Calculations on In3PAsSb (Imm2) (+0.75% equibiaxial strain in (001)) with DFT-PBE yield an E_strained − E_unstrained of 0.514 meV atom⁻¹ and a mean in-plane normal stress in the tension-positive convention of 0.500 GPa.

With DFT (LDA), we obtain for L1₁-ordered PtCu (+2% biaxial strain parallel to (0001), zero out-of-plane strain) a N(E) within ~0.2 eV of EF of 0.425 states/eV per atom, an average vF of 7.292 10⁵ m/s and a mean in-plane normal stress in the tension-positive convention of 10.74 GPa.

With DFT-PBEsol, we obtain for LiInO2 (lithium indium oxide) (R-3m) an average volume per atom of 13.5 Å^3/atom.

Calculations on the manganese zinc titanium oxide MnZnTiO4 (P4122) with PBE+U yield an enthalpy of formation of -2.59 eV atom⁻¹.

Calculations on intermetallic ZrWZn6 (P4/mmm) with PET-OMat-S (machine-learned potential) yield a single-crystal elastic constant C44 of 85.12 GPa.

Calculations on KLiTa2O6 (R3) (+2.4% biaxial strain in the (0001) plane, other dimensions held) with DFT-PBE yield a reciprocal of the direction-averaged inverse hole effective mass of 1.673 m0, an E_strained − E_unstrained of 15.55 meV atom⁻¹ and a mean in-plane normal stress in the tension-positive convention of 7.828 GPa.

With DFT (LDA), we obtain for cubic spinel cadmium indate a reciprocal of the direction-averaged inverse hole effective mass of 1.671 m0.

With DFT (LDA), we obtain for the titanium tin selenide TiSnSe4 (P3m1) (lattice fixed to that of TiSnS4) a N(E) within ~0.2 eV of EF of 0.270 states/eV per atom.